Calculations on HCOOH on fluorinated rutile SnO2(110) (4.7 terminal F and 4.7 bridging F per nm²) (coverage 0.78 per nm², intact) with r2SCAN+rVV10 yield a shortest bond from adsorbate O to surface Sn of 2.25 Å, a shortest hydrogen bond (O-H···F, from the adsorbate's H to the acceptor) of 1.67 Å, a largest change in C-O bond length on adsorption of -0.054 Å, a largest change in O-H bond length on adsorption of 0.023 Å and a largest change in C-H bond length on adsorption of -0.005 Å.